First-principles data

Calculations on atomic F on the mono-Cl Ge(100) 2×1 dimer surface (areal density of adsorbates: 0.78 nm⁻²) with r2SCAN+rVV10 (remark: a bond of the surface opens) yield a shortest interfacial F-Ge bond, adsorbate F to substrate Ge of 1.77 Å.
With r2SCAN+rVV10, we obtain for HF on the clean rutile GeO₂(110) surface (coverage 0.93 per nm², reacted: split into F (on Ge) and H (on O), 1 F-H bond opened) a shortest interfacial F-Ge bond, adsorbate F to substrate Ge of 1.77 Å, a shortest interfacial H-O bond, adsorbate H to substrate O of 0.98 Å and a min. d(H···F), H-bond with surface O-H as the donor of 2.01 Å.